Calculated properties

At the transition-state theory on HSE06-D3(BJ)//r2SCAN+rVV10 with a ωB97M-V cluster correction level, the reaction O-WF3(OH)2* + H2O → O-WF2(OH)3* + HF (co-reactant's ligand exchange; following O-H* + WF6 → O-WF5* + HF and then O-WF5* + H2O → O-WF4(OH)* + HF and then O-WF4(OH)* + H2O → O-WF3(OH)2* + HF; the grafted W is bonded to one O of the surface) on α-cristobalite SiO2(101) surface with 4.9 single silanol groups/nm² (cell area 1.63 nm²) (remark: r2SCAN+rVV10 missed its lab check on barriers; a higher saddle may lie on the way; the products lie above the transition state) shows a log10 of the barrier-crossing rate in s⁻¹ per vacant site from the gas phase at 100 °C and 1 Torr of -4.4, a log10 of the barrier-crossing rate in s⁻¹ per vacant site from the gas phase at 200 °C and 1 Torr of -3.1, a log10 of the barrier-crossing rate in s⁻¹ per vacant site from the gas phase at 300 °C and 1 Torr of -2.4, a log10 of the barrier-crossing rate in s⁻¹ per vacant site from the gas phase at 400 °C and 1 Torr of -1.8, a log10 of the first-order rate constant in s⁻¹ for barrier crossing from the adsorbed state at 100 °C of -3.7 and a log10 of the first-order rate constant in s⁻¹ for barrier crossing from the adsorbed state at 200 °C of -0.4.

According to transition-state theory on HSE06-D3(BJ)//r2SCAN+rVV10 with a ωB97M-V cluster correction, the etch step (*Ge)2(*GeH)Ge(OCH3) + HF(g) → (*Ge)2GeF(OCH3) + *GeH2 (HF breaking the Ge-Ge dimer bond) on Ge(100)-(2×1), with one H on each dimer atom (1.28 nm² cell) (remark: r2SCAN+rVV10 missed its lab check on barriers) has a log₁₀ of the barrier-crossing rate (s⁻¹ per free site) from the gas phase at 25 °C and 1 Torr of -15.3, a log₁₀ of the barrier-crossing rate (s⁻¹ per free site) from the gas phase at 250 °C and 1 Torr of -7.3, a log₁₀ of the barrier-crossing rate (s⁻¹ per free site) from the gas phase at 600 °C and 1 Torr of -2.9, a base-10 logarithm of the first-order rate constant in s⁻¹ for reaction of the adsorbed reactant at 25 °C of -13.9, a base-10 logarithm of the first-order rate constant in s⁻¹ for reaction of the adsorbed reactant at 250 °C of -2.3 and a base-10 logarithm of the first-order rate constant in s⁻¹ for reaction of the adsorbed reactant at 600 °C of 3.9.